DFT results

NiCuIn4, thin film exposing the (101) face, thickness ≈ 7 Å, indexed as {111} in the underlying cubic cell, Sn substituted for the outermost In / hybrid DFT (HSE06) / N(E) within ~0.2 eV of E_F 0.375 states/eV per atom
orthorhombic La2FeGe4 (space group Amm2, orthorhombic) / DFT (PBEsol) / N(E) within ~0.2 eV of E_F 0.653 states/eV per atom / spin polarisation near the Fermi level -22.74 % / isotropic shear modulus μ (Hill approximation) 47.68 GPa / Young's modulus E in the Hill approximation 118.8 GPa / largest single-site spin moment (m_max) 1.417 μ_B / Poisson's ratio ν_H in the Hill approximation 0.246
L12 Pt3Sn / hybrid DFT (HSE06) / N(E) within ~0.2 eV of E_F 0.231 states/eV per atom / average electron speed at the Fermi level 3.651 10⁵ m/s
(100)-oriented tetragonal La4Sn2O surface (space group I4/mmm, tetragonal), 4.8 Å thick film / hybrid DFT (HSE06) / N(E) within ~0.2 eV of E_F 0.875 states/eV per atom
CaY2Te3 (space group P-3m1), (11-20) surface, 8.7 Å film / vdW-DF2 / N(E) within ~0.2 eV of E_F 0.690 states/eV per atom
(100)-oriented tetragonal RuRh2Pt surface (space group I-4m2, tetragonal), 7.6 Å thick film / HSE03 / N(E) within ~0.2 eV of E_F 1.291 states/eV per atom
(001)-oriented orthorhombic ScNiP surface (space group Pnma, orthorhombic), 14.0 Å thick film / hybrid DFT (HSE06) / N(E) within ~0.2 eV of E_F 0.269 states/eV per atom
(10-11)-oriented trigonal ScAl2Si2 surface (space group P-3m1, trigonal), 9.3 Å thick film / r2SCAN+rVV10 / N(E) within ~0.2 eV of E_F 0.355 states/eV per atom